Calculated properties

Q: What does r2SCAN+rVV10 give for a C atom (in C2H5Ga; bonded to 3 H and C) of the adsorbed product of the step O-H* + O-GaEt2* → (O)2GaEt* + C2H6 (earlier: GaEt3 binds at O-H and loses Et as C2H6) on hydroxylated α-Al2O3(0001), with 15.3 bridging OH per nm² (coverage 0.73 per nm²) (remark: the product may have lower forms)?
A: The d_min(C–H) is 1.09 angstrom, the largest bond length d(C–H) is 1.10 angstrom, the bond length d(C-C) is 1.53 angstrom and the perpendicular height above the outermost heavy atom of the adsorbate-free substrate is 3.2 angstrom.

Task: estimate the r2SCAN+rVV10 result for a C atom (bonded to 3 H and N; one of 6 alike) of intact adsorbed ZrCp(NMe2)3 on clean Ge(100)-p(2×2) with buckled dimers (at a coverage of 0.78/nm²).
Answer: d_min(C–H) 1.09 angstrom, largest bond length d(C–H) 1.10 angstrom, internuclear distance of the carbon-nitrogen bond 1.48 angstrom and perpendicular height above the outermost heavy atom of the adsorbate-free substrate 0.6 angstrom

Task: estimate the r2SCAN+rVV10 result for a C atom (bonded to 2 H, O and C; one of 4 alike) of intact adsorbed Si(OEt)4 on clean (001) face of HfO2 in the monoclinic phase (at a coverage of 0.95/nm²) (remark: the surface is metastable, as it has a lower form; partly dissociated, with a bond stretched by over 18%; at best metastable, as a reacted form is lower).
Answer: d_min(C–H) 1.09 angstrom, largest bond length d(C–H) 1.10 angstrom, internuclear distance of the carbon-oxygen bond 1.43 angstrom, bond length d(C-C) 1.51 angstrom and perpendicular height above the outermost heavy atom of the adsorbate-free substrate 2.4 angstrom

Q: What does r2SCAN+rVV10 give for a C atom (in C2H6N; bonded to 3 H and N; C-N 1.42 Å) of the adsorbed product of the step Ti(NMe2)4 → Ti(NMe2)3* + NMe2* on bare AlN(10-10) (coverage 1.08 per nm²) (remark: the product may have lower forms)?
A: The d_min(C–H) is 1.09 angstrom, the largest bond length d(C–H) is 1.17 angstrom and the perpendicular height above the outermost heavy atom of the adsorbate-free substrate is 2.2 angstrom.

Task: estimate the r2SCAN+rVV10 result for a C atom (in C2H5Ga; bonded to 2 H, C and Ga) of the adsorbed product of the step O-H* + O-GaEt2* → (O)2GaEt* + C2H6 (earlier: GaEt3 binds at O-H and loses Et as C2H6) on hydroxylated β-Ga2O3(010), with 5.8 terminal OH and 5.8 bridging OH per nm² (coverage 0.73 per nm²) (remark: the product may have lower forms).
Answer: d_min(C–H) 1.09 angstrom, largest bond length d(C–H) 1.10 angstrom, bond length d(C-C) 1.53 angstrom, internuclear distance of the carbon-gallium bond 1.96 angstrom and perpendicular height above the outermost heavy atom of the adsorbate-free substrate 1.7 angstrom

Task: estimate the r2SCAN+rVV10 result for a C atom (in C2H5; bonded to 2 H and C, and to Si of the surface) of reacted AlEt3 (split into C4H10AlF (with F from the slab, on F) and C2H5 (on Si)) on Si(100)-(2×1), with one F on each dimer atom (coverage 0.85 per nm²) (remark: other products may be lower).
Answer: d_min(C–H) 1.09 angstrom, largest bond length d(C–H) 1.10 angstrom, bond length d(C-C) 1.53 angstrom, interatomic distance of the C-Si bond (adsorbate to substrate) 1.89 angstrom and perpendicular height above the outermost heavy atom of the adsorbate-free substrate 0.3 angstrom

Task: estimate the r2SCAN+rVV10 result for a C atom (bonded to 3 H and Si) of intact adsorbed SiMeCl3 on bare Mo(110) surface (at a coverage of 0.89/nm²) (remark: at best metastable, as a reacted form is lower).
Answer: d_min(C–H) 1.09 angstrom, largest bond length d(C–H) 1.10 angstrom, internuclear distance of the carbon-silicon bond 1.83 angstrom and perpendicular height above the outermost heavy atom of the adsorbate-free substrate 3.7 angstrom

Task: estimate the r2SCAN+rVV10 result for a C atom (bonded to 3 H and N; one of 6 alike) of intact adsorbed HfCp(NMe2)3 on bare Al(111) surface (at a coverage of 0.91/nm²).
Answer: d_min(C–H) 1.09 angstrom, largest bond length d(C–H) 1.10 angstrom, internuclear distance of the carbon-nitrogen bond 1.45 angstrom and perpendicular height above the outermost heavy atom of the adsorbate-free substrate 6.8 angstrom

Q: What does r2SCAN+rVV10 give for a C atom (bonded to 3 H and N; one of 6 alike) of intact adsorbed SiH(NMe2)3 on clean (-111) face of ZrO2 in the monoclinic phase (at a coverage of 0.75/nm²)?
A: The d_min(C–H) is 1.09 angstrom, the largest bond length d(C–H) is 1.10 angstrom, the internuclear distance of the carbon-nitrogen bond is 1.44 angstrom and the perpendicular height above the outermost heavy atom of the adsorbate-free substrate is 3.0 angstrom.

Q: What does r2SCAN+rVV10 give for a C atom (in a molecule with no bond to the surface; bonded to 3 H and N; one of 8 alike) of intact adsorbed Zr(NMe2)4 on (0001) face of beta-Si3N4 bearing 6.0 NH2 and 6.0 NH species per square nanometre (at a coverage of 0.67/nm²)?
A: The d_min(C–H) is 1.09 angstrom, the largest bond length d(C–H) is 1.10 angstrom, the internuclear distance of the carbon-nitrogen bond is 1.45 angstrom and the perpendicular height above the outermost heavy atom of the adsorbate-free substrate is 2.4 angstrom.

Q: What does r2SCAN+rVV10 give for a C atom (bonded to 3 H and N; one of 6 alike) of intact adsorbed P(NMe2)3 on bare Cu(111) surface (at a coverage of 1.14/nm²)?
A: The d_min(C–H) is 1.09 angstrom, the largest bond length d(C–H) is 1.11 angstrom, the internuclear distance of the carbon-nitrogen bond is 1.45 angstrom and the perpendicular height above the outermost heavy atom of the adsorbate-free substrate is 2.9 angstrom.

Task: estimate the r2SCAN+rVV10 result for a C atom (in a molecule with no bond to the surface; bonded to 3 H and Hf) of intact adsorbed Hf(MeCp)2Me(OMe) on α-cristobalite SiO2(101) with 2.4 OSiMe3 and 2.4 OH per nm² (coverage 0.61 per nm²) (remark: one of several forms of this termination).
Answer: d_min(C–H) 1.09 angstrom, largest bond length d(C–H) 1.10 angstrom, internuclear distance of the carbon-hafnium bond 2.26 angstrom and perpendicular height above the outermost heavy atom of the adsorbate-free substrate 2.9 angstrom

Q: What does r2SCAN+rVV10 give for a C atom (bonded to 2 H, O and C; one of 4 alike) of intact adsorbed Si(OEt)4 on bare W(110) surface (at a coverage of 0.88/nm²) (remark: partly dissociated, with a bond stretched by over 18%; at best metastable, as a reacted form is lower)?
A: The d_min(C–H) is 1.09 angstrom, the largest bond length d(C–H) is 1.10 angstrom, the internuclear distance of the carbon-oxygen bond is 1.45 angstrom, the bond length d(C-C) is 1.51 angstrom and the perpendicular height above the outermost heavy atom of the adsorbate-free substrate is 3.3 angstrom.

Q: What does r2SCAN+rVV10 give for a C atom (in C2H6N; bonded to 3 H and N; one of 2 alike) of the adsorbed product of the step W(NtBu)2(NMe2)2 → W(NtBu)2(NMe2)* + NMe2* on pristine TiN (100) facet (at a coverage of 0.86/nm²) (remark: the product may have lower forms)?
A: The d_min(C–H) is 1.09 angstrom, the largest bond length d(C–H) is 1.11 angstrom, the internuclear distance of the carbon-nitrogen bond is 1.44 angstrom and the perpendicular height above the outermost heavy atom of the adsorbate-free substrate is 3.0 angstrom.

Q: What does r2SCAN+rVV10 give for a C atom (in C4H9O; bonded to 3 H and C; one of 3 alike) of the adsorbed product of the step OH* + tBuOH → OtBu* + H2O on hydroxylated wurtzite ZnO(0001) (5.6 bridging OH/nm²) (at a coverage of 0.92/nm²) (remark: the slab has an unscreened polarization field; the product may have lower forms)?
A: The d_min(C–H) is 1.09 angstrom, the largest bond length d(C–H) is 1.10 angstrom, the bond length d(C-C) is 1.53 angstrom and the perpendicular height above the outermost heavy atom of the adsorbate-free substrate is 1.7 angstrom.

Task: estimate the r2SCAN+rVV10 result for a C atom (bonded to 3 H and N; one of 2 alike) of intact adsorbed SiMe3(NMe2) on bare hexagonal La2O3(0001) (coverage 0.83 per nm²).
Answer: d_min(C–H) 1.09 angstrom, largest bond length d(C–H) 1.10 angstrom, internuclear distance of the carbon-nitrogen bond 1.47 angstrom and perpendicular height above the outermost heavy atom of the adsorbate-free substrate 2.7 angstrom